At the optB88-vdW level, WMoSeTe3 (Pm) shows an enthalpy of formation of -0.2 eV/atom.
According to PBE+D3, AlB5P6 (Amm2) has an enthalpy of formation of 0.1 eV/atom.
According to DFT-PBEsol, SrAl2TiO6 (P4/mmm) has an enthalpy of formation of -2.7 eV/atom.
At the DFT-PBE level, ordered Hf0.25Zr0.25Ti0.5O2 (P422) (remark: doubtful: it includes the strain energy of another functional's geometry) shows an enthalpy of formation of -3.4 eV/atom.
At the DFT-PBE level, RbKVSb (Pbcm) shows an enthalpy of formation of 0.1 eV/atom.
At the PET-OMAD-S (machine-learned potential) level, a 2D form of InScSTe2 shows an enthalpy of formation of -0.9 eV/atom.
At the PET-MAD-S 1.6 (machine-learned potential) level, ordered MoReS0.5Se3.5 (P3m1) (remark: doubtful: it includes the strain energy of another functional's geometry) shows an enthalpy of formation of -0.5 eV/atom.
According to PW91, Co2MoVAs4 (P-6m2) has an enthalpy of formation of -0.2 eV/atom.
According to DFT-PBEsol, CoNi2Si6 (P-3m1) has an enthalpy of formation of -0.5 eV/atom.
According to DFT-r2SCAN, TiTa (Cmmm) has an enthalpy of formation of 0.1 eV/atom.
At the PW91 level, FeNiO2 (Fd-3m) (remark: not the ground state; doubtful: it includes the strain energy of another functional's geometry) shows an enthalpy of formation of -0.7 eV/atom.
According to MACE-MPA-0 (machine-learned potential), ordered W0.5Mo0.5GeSi (P4mm) has an enthalpy of formation of -0.2 eV/atom.
At the MACE-MPA-0 (machine-learned potential) level, SrO (P6_3/mmc) (relaxed from P63/mmc) shows an enthalpy of formation of -2.8 eV/atom. Measurements on SrO (NaCl type, Fm-3m) find a formation enthalpy of -592 kJ/mol (298 K).
According to PBE+U, V9FeO15F5 (Amm2) has an enthalpy of formation of -2.6 eV/atom.
At the PET-MAD-S 1.6+D3(BJ) (machine-learned potential) level, HfZrTi2S8 (P3m1) shows an enthalpy of formation of -1.7 eV/atom.
According to MS2, BaFCl (P4/nmm) (remark: doubtful: it includes the strain energy of another functional's geometry) has an enthalpy of formation of -3.3 eV/atom.
According to DFT-PBEsol, LiNbS2 (P-6m2) has an enthalpy of formation of -1.1 eV/atom.
According to DFT-PBE, YGe2TaO8 (I-4m2) has an enthalpy of formation of -2.4 eV/atom.
At the PET-OMat-S (machine-learned potential) level, Ti3TaSi8 (Cm) shows an enthalpy of formation of -0.5 eV/atom.
According to PBE+rVV10L, TiW2NbCo8 (R3m) (remark: doubtful: it includes the strain energy of another functional's geometry) has an enthalpy of formation of -0.1 eV/atom.
According to DFT-r2SCAN, Ba3SnTi2O9 (Cmm2) has an enthalpy of formation of -3.1 eV/atom.
At the DFT-PBE level, Na2LiTe3 (Cmcm) (remark: doubtful: it includes the strain energy of another functional's geometry) shows an enthalpy of formation of -0.7 eV/atom.
At the DFT-PBE level, MgGe3Zn2O6 (P3m1) shows an enthalpy of formation of -1.2 eV/atom.
According to MACE-MPA-0 (machine-learned potential), ordered Hf0.5Zr0.5CrN2 (Pmm2) has an enthalpy of formation of -0.9 eV/atom.
According to DFT-PBEsol, AuGaS2 (P3m1) has an enthalpy of formation of -0.2 eV/atom.
According to DFT-r2SCAN, W2CoCu (P4/mmm) has an enthalpy of formation of 0.5 eV/atom.
At the vdW-DF-cx level, ordered Ta0.5Nb0.5O2 (P2_1/c) (remark: doubtful: it includes the strain energy of another functional's geometry) shows an enthalpy of formation of -2.7 eV/atom.
At the PET-OMAD-S (machine-learned potential) level, Au3Cu4 (Imm2) shows an enthalpy of formation of 0.0 eV/atom.
According to DFT-PBEsol, ZrRu6Ge3Si3 (P-6m2) has an enthalpy of formation of -0.3 eV/atom.
According to r2SCAN+D3(BJ), WNb2ReS8 (Pmm2) has an enthalpy of formation of -1.1 eV/atom.
According to DFT-r2SCAN, KSrLaTeO6 (F-43m) has an enthalpy of formation of -2.2 eV/atom.
According to SevenNet-l3i5 (machine-learned potential), a 2D form of ZrSSe has an enthalpy of formation of -1.4 eV/atom.